Crystal; Case; Functional; Remark; Result
a-Sb-Ge-Te-Se (28 at.% Ge, 26 at.% Te and 15 at.% Se, balance Sb); -; r²SCAN with HSE06's shift; a learned potential made the glass; RI at 1550 nm 4.995
amorphous Al37In36Zn27 oxide; -; r2SCAN; a learned potential made the glass; static dielectric constant 12.189
a-IGZO (Zn:In:Ga = 63:24:13); -; r²SCAN+rVV10; "a learned potential made the glass; this method failed its lab check; its conductivities tend to be low"; vibrational thermal conductivity at 600 K in the Allen–Feldman model 0.847 W/(m·K)
a-TeO2; Mo replacing Te, arithmetic mean over sites; HSE06; "this method failed its lab check; a learned potential made the glass"; "Anderson effective correlation energy U for the +1 charge state 0.17 eV; Anderson effective correlation energy U for the 0 charge state 0.56 eV"
amorphous Zr-Cu-Ta-P alloy (31 at.% Cu, 19 at.% Ta and 18 at.% P, balance Zr); -; r2SCAN; a learned potential made the glass; mass per unit volume 8.76 g cm⁻³
a-Se-S-In (19 at.% S and 15 at.% In, balance Se); -; r²SCAN+rVV10; "a learned potential made the glass; this method failed its lab check; its conductivities tend to be low"; vibrational thermal conductivity at 600 K in the Allen–Feldman model 0.147 W/(m·K)
amorphous Ge-doped SiO2 (13 cation % Ge); -; r²SCAN+rVV10; "a learned potential made the glass; the cells have voids"; "Cahill–Pohl κ_min at room temperature 0.96 W/(m·K); Cahill–Pohl κ_min in the high-temperature limit 1.1 W/(m·K); longitudinal wave velocity 5.31 km/s; transverse sound velocity 3.26 km/s"
a-Si3N4; Nb replacing Si, arithmetic mean over sites; r2SCAN; "the same calculation in HSE06 failed its lab check in oxides; a learned potential made the glass"; "transition level ε(+1/0) measured from the VBM 1.40 eV; transition level ε(0/−1) measured from the VBM 1.99 eV; transition level ε(+1/−1) measured from the VBM 1.69 eV"